First-principles data

We ran HSE06-D3(BJ)//r2SCAN+rVV10 on the reaction Mn* + 2 Cl* + HNMe2(g) → Mn vacancy + MnCl(NMe2)(g) + HCl(g) at a top Mn atom (originally bonded to 5 Cl) on MnCl2(10-14) surface (in-plane supercell area: 1.58 nm2) (remark: r2SCAN+rVV10 missed its lab check on which materials etch) and found that its overall reaction energy per removed atom is 4.38 eV.